Calculations on an O atom (bonded to 2 In and 2 Zn; 3.02 Å from the defect) at an O vacancy (charge +2; the missing O was bonded to 1 Ga and 2 Zn; nearest metals Zn at 2.1 Å, Zn at 3.1 Å, Zn at 3.3 Å, Zn at 3.4 Å and In at 3.4 Å) in amorphous InGaZnO4 with a low mass density of 5.24 g cm⁻³ with DFT (r2SCAN) (remark: such values missed their lab check; a learned potential made the glass; includes a lasting rearrangement of the glass; the sign means little, as η is near 1) yield a nuclear quadrupole coupling constant C_Q of ¹⁷O of -2.43 MHz and a η (EFG) of 0.99.